Computed values

amorphous In-Zn mixed oxide with a molar In-to-Zn ratio of 1:3, O atom (of a hydroxyl; neighbours Zn at 2.05 Å (which has 4 O), In at 2.21 Å (6 O), Zn at 2.25 Å (5 O); H at 0.989 Å; 0.99 Å from the defect) at interstitial H (charge -1; as a hydroxyl; nearest metals Zn at 2.0 Å, Zn at 2.2 Å, Zn at 2.6 Å, In at 2.6 Å and Zn at 2.7 Å); HSE06 on r²SCAN geometries (remark: such values missed their lab check; a learned potential made the glass; it may ionize in a larger cell; metals trap two of the electrons, and in HSE06 such forms are almost never as stable as charge +1); ¹⁷O QCC (C_Q): -4.41 MHz; quadrupolar asymmetry parameter ηQ: 0.30
amorphous In-Ga-Zn-O (In:Ga:Zn = 5:1:6), O atom (neighbours Zn at 2.05 Å (which has 5 O), In at 2.12 Å (5 O), In at 2.17 Å (5 O), Zn at 2.19 Å (4 O); 2.44 Å from the defect) at an O vacancy holding two H (charge 0; as two H on metals; the missing O was bonded to 1 In and 3 Zn; nearest metals Zn at 1.9 Å, Zn at 1.9 Å, In at 2.1 Å, Zn at 2.2 Å and In at 3.6 Å); r²SCAN ΔSCF (remark: not checked against measurements; a learned potential made the glass); EB(O 1s) − ⟨EB(O 1s, defect-free film)⟩: -0.08 eV
initially bare α-Al2O3(0001), after adsorbing 2.9 HF per nm², reaction HF(g) → HF(surface, split or whole), 1.37 nm² cell; RPBE//r²SCAN+rVV10 (remark: not checked against measurements); cumulative average reaction energy up to this coverage, starting from zero: -1.97 eV; mean differential reaction energy over the coverage step from 0.7 per nm² to this coverage: -1.94 eV
bare Cu(100), ordered monolayer of the phosphonic acid C8H19O3P (R-PO(OH)2 → RPO3* + H2, R = octyl), 3.94 molecules per nm², 1 per cell; optB88-vdW on rev-vdW-DF2 geometries (remark: not checked against measurements; noisy by about 0.05 eV); substrate work function before coating: 4.82 eV
aluminum in Fm-3m, random substitution of aluminum by phosphorus, 2.9 defects per 100 lattice sites; r²SCAN on PBEsol geometries; approximate Al share of the projected DOS at the Fermi level: 95 %; approximate P share of the projected DOS at the Fermi level: 5 %
O vacancy near the interface of SiO2 on relaxed Si0.25Ge0.75(001), 0.1 Å into the Si0.25Ge0.75 from interface 1, total charge 0, reaction: Si-Si + H2 → Si-H + H-Si; r2SCAN (remark: one path at one site in one model; the reactants have a lower arrangement; only H's modes are counted; not checked against measurements); zero-point energy contribution to the forward reaction barrier for hydrogen (¹H): -0.074 eV; ΔE_ZPE‡ (forward, D): -0.052 eV; zero-point correction to the reverse barrier with hydrogen: -0.123 eV; zero-point contribution to the barrier of the back reaction with deuterium: -0.087 eV; ΔZPE of reaction for H: 0.049 eV; ΔE_ZPE (reaction, D): 0.034 eV
interstitial H in amorphous In-Ga-Zn oxide (In:Ga:Zn = 1:1:2), mean over sites, Fermi level at the conduction band minimum, against ½H2; DD-PBE0 (remark: a learned potential made the glass; not checked against measurements; some of its traps are shallow in r2SCAN, and may ionise in a larger cell); formation energy of the defect in the -1 charge state: 0.17 eV
pristine TiN(100), reaction Ru(tmm)(CO)3 → Ru(tmm)(CO)2* + CO* (Ru(tmm)(CO)3 = tricarbonyl(trimethylenemethane)ruthenium) at a full inhibitor layer of pivalic acid (bound by tBuCOOH → C5H9O2* + ½ H2; 3.9 per nm²), less one molecule per cell,, surface cell area 1.78 nm²; rev-vdW-DF2//r²SCAN+rVV10 (remark: not checked against measurements; from a constrained structure, not a true saddle); ETS − E(separated reactants): 2.34 eV; surface reaction barrier starting from the adsorbed state: 2.66 eV; shift of the transition-state energy by the inhibitor, inhibited less uninhibited surface, each at its best site: 2.64 eV